DFT results

- Mg2SnCdSe4 in C2/m, no. 12, +1.5% biaxial strain in the (010) plane: GW (G₀W₀@PBEsol) computed lowest direct bandgap 2.082 eV
- C16H4F6P2Se2 in P-1, no. 2, at 6 GPa: GLLB-SC computed lowest direct bandgap 1.673 eV
- W4S6TeSe in P1, no. 1: GFN1-xTB (tight binding) (remark: doubtful: it relaxed to a cell whose proportions differ from the given one's by over 8%) computed lowest direct bandgap 1.742 eV
- C7H8O2Te in P-1, -1.5% uniaxial strain along [010]: HSE06+D3 computed lowest direct bandgap 2.981 eV, strain energy E_s 0.270 meV/atom, applied uniaxial stress (σ > 0 for tension) -0.346 GPa